With PBEsol ΔSCF on r2SCAN+rVV10 geometries, we obtain for a surface Ru atom (bonded to 6 Al and 4 Ru, and to B and Cl of the adsorbate; 0.1 Å above the adsorbate-free surface's top heavy atom; one of 2 alike) beside reacted BCl3 (split into BCl2 (on Ru) and Cl (on Al and Ru)) on bare, unpassivated (110) RuAl (θ = 1.00 nm⁻²) (remark: its lab check passed, but had no case like this; its calibration, in a metal, may not carry over; other products may be lower) a core-level Ru 3d5/2 binding energy (from the Fermi level, calibrated to one measured line) of 278.93 eV.